Calculated properties

When the reaction CHCCH(O)CHCCH* → CHCCHCH(O)CC* + H* on Rh(100) is calculated with rev-vdW-DF2, the C-H distance in the transition state (breaking bond) is 1.60 Å, the magnitude of the transition state's imaginary frequency (rigid slab) is 837 cm-1, the net Bader charge on the adsorbate in the transition state is -1.14 e and the zero-point correction to the forward barrier is -0.14 eV. We ran rev-vdW-DF2 on *CH₃CH₂I → *CH₃CHI + *H on Mo(110) predosed with oxygen to 10.7 atoms nm⁻² (surface cell area 1.12 nm²) (remark: the layer has a lower arrangement that the search missed; the layer rearranges into a higher form than its reference, and a lower one may exist; further bonds break past the saddle) and found that its C-H distance in the transition state (breaking bond) is 1.53 Å, its magnitude of the transition state's imaginary frequency (rigid slab) is 886 cm-1, its net Bader charge on the adsorbate in the transition state is -0.16 e and its zero-point correction to the forward barrier is -0.17 eV.